monoclinic Zr2CoNiSi2 (space group C2/m, monoclinic), -1.5% uniaxial deformation along [100] by HSE12s → volume 14 Å³/atom
monoclinic Ir2NiCu2Al5 (space group Cm, monoclinic), +3% (010) biaxial strain by PET-OMAD-S (machine-learned potential) → volume 15 Å³/atom
YFeC2 (space group P4/nmm) by PET-OMat-S (machine-learned potential) → volume 11 Å³/atom
NiAu2 (space group C2/m), at 16 GPa by EAM (force field) → volume 14 Å³/atom
rhombohedral Na2MgZnF6 (space group R3, rhombohedral) by SevenNet-0 (machine-learned potential) → volume 13 Å³/atom
monoclinic Ir2SbAsS2 (space group P2_1, monoclinic) by PET-OMAD-S (machine-learned potential) → volume 17 Å³/atom
cubic NbFe2 (space group Fd-3m, cubic) by DFT (PBEsol) → volume 12 Å³/atom
trigonal Nb4TeS7 (space group P3m1, trigonal) by rev-vdW-DF2 → volume 20 Å³/atom
trigonal Sc6AsN5 (space group P31m, trigonal) by HSE06 hybrid DFT → volume 16 Å³/atom
Ag2ZnSiSSe3 (space group Cm), Cm order with 50% unlike pairs by r2SCAN meta-GGA → volume 23 Å³/atom
orthorhombic La2Pt8P (space group Amm2, orthorhombic), +0.8% uniaxial deformation along [100] by r2SCAN meta-GGA → volume 19 Å³/atom
monoclinic Pb2Hg2STe3 (space group C2/m, monoclinic) by MACE-MPA-0 (machine-learned potential) → volume 32 Å³/atom